Calculated properties

crystal & system & functional & remark & ¹⁷O QCC (C_Q) [MHz] \\
\hline
a-InGaZnO$_{4}$ at a low density of 5.24 g/cm³ & O atom (bonded to 2 In and 2 Zn; 3.42 Å from the defect) at an O vacancy holding two H (charge +2; as one H on metal and a hydroxyl; the missing O was bonded to 1 In, 1 Ga and 1 Zn; nearest metals Ga at 1.6 Å, Zn at 2.0 Å, Zn at 3.0 Å, In at 3.0 Å and In at 3.6 Å) & HSE06 on r²SCAN geometries & such values missed their lab check; a learned potential made the glass & -1.76 \\